Simulation summary

| crystal | space group | case | theory | lowest static phonon frequency in the superlattice at 300 K (SCPH, PBEsol-corrected potential) [cm-1] | static frequency ω of the lowest-lying unit-cell-doubling phonon at T = 300 K by SCPH on a PBEsol-corrected potential [cm-1] | static SCPH frequency of the lowest Γ-point optical mode at 300 K with a PBEsol-corrected potential [cm-1] | anharmonicity metric σA (SCPH, T = 300 K, relaxed with an MLFF corrected to the PBEsol level) | V(300 K) from SCPH with a PBEsol-corrected MLIP [Å³ per atom] | vibrational Helmholtz free energy F_vib at T = 300 K from SCPH calculations with a PBEsol-corrected interatomic potential [meV/atom] |
|---|---|---|---|---|---|---|---|---|---|
| LiLaTe2 | R-3m | temperature: 300 | self-consistent phonons (a learned potential corrected by PBEsol, on DFT's structure as the potential relaxed it when warm) | 16 | 23 | 85 | 0.30 | 30.90 | -55.7 |